r2SCAN+rVV10 gives an F atom (bonded to Si of the surface) of reacted WF6 (split into CH3F5W (with CH3 from the slab, with no bond to the surface) and F (on Si)) on CH3-terminated α-cristobalite SiO2(101) (4.9 Si-CH3/nm²) (θ = 0.61 nm⁻²) (remark: other products may be lower) an adsorbate–surface F–Si bond length of 1.60 Å and a vertical position with respect to the top non-H surface atom prior to adsorption of -0.9 Å.

r2SCAN+rVV10 gives an F atom (bonded to Si of the surface; one of 2 alike) of reacted XeF2 (split into Xe (with no bond to the surface) and 2 × F (on Si)) on H–Si(110) (one Si–H bond per top-layer atom) (θ = 0.80 nm⁻²) (remark: other products may be lower) an adsorbate–surface F–Si bond length of 1.62 Å and a vertical position with respect to the top non-H surface atom prior to adsorption of 1.3 Å.